First-principles data

| Compound | Space group | Functional | Result |
|---|---|---|---|
| TaIrRhO6 | #102 | DFT-r2SCAN | bulk modulus 267 GPa |
| Mn6ScGe6 | #191 | DFT-r2SCAN | states at the Fermi level 0.23 per eV per atom |
| In6Pd2Mg | #12 | DFT-r2SCAN | colour CIELAB (L*) 89; colour CIELAB (a*) 1; colour CIELAB (b*) 1; colour CIELAB (C*) 1 |
| Au5Ag | #65 | DFT-r2SCAN | mean Bader basin volume (Ag) 15.1 Å³; mean Bader basin volume (Au) 17.9 Å³ |
| PaSbH2 | #166 | DFT-HSE06 | theoretical least direct gap 0.55 eV; theoretical band gap with spin-orbit coupling 0.26 eV; theoretical least direct gap with spin-orbit coupling 0.26 eV |
| Ir2HfBa3O9 | #194 | DFT-r2SCAN | states at the Fermi level 0.052 per eV per atom |
| Rh3Sn | I4/mmm | DFT-r2SCAN | colour CIELAB (L*) 85; colour CIELAB (a*) 0.00; colour CIELAB (b*) 2; colour CIELAB (C*) 2 |
| SnRh2Y2 | #15 | DFT-r2SCAN | elastic constant (C46) 5.3 GPa |
| Ag3MnSc4 | #123 | DFT-r2SCAN | bulk modulus 80 GPa |
| CoMnO4 | C2/m | r²SCAN+U+rVV10 shifted to the HSE06 gap | theoretical onset above band gap 0.13 eV; onset of direct absorption at 10 per μm 3.03 eV; direct absorption at 589 nm 0.00 per μm; efficiency of an ideal solar cell 0.5 μm thick by direct absorption 10.8 % |
| Ag2Pd5Ti | #139 | DFT-r2SCAN | energy of formation -0.37 eV/atom |
| Al4Au4Ca3 | #217 | DFT-r2SCAN | shear modulus 16.9 GPa; Young's modulus 47.2 GPa; Poisson ratio 0.40; density 6.98 g/cm³; hydrostatic bulk modulus 76.0 GPa; universal anisotropy index 1.5 |
| C6H14Mo2N2O8S4Zn | #4 | r²SCAN+rVV10 | energy of formation -0.76 eV/atom |
| Pd4Cu3As2 | P-3m1 | DFT-r2SCAN | mean Bader basin volume (Pd) 15.6 Å³; mean Bader basin volume (Cu) 11.5 Å³; mean Bader basin volume (As) 14.9 Å³ |
| Zn2AuRu | #123 | DFT-r2SCAN | permittivity at 633 nm (ε1) -4.9; permittivity at 633 nm (ε2) 21 |
| NaTe3 | #165 | r²SCAN+rVV10 | nearest neighbours (Te–Te) 2.82 Å; nearest neighbours (Na–Te) 3.15 Å |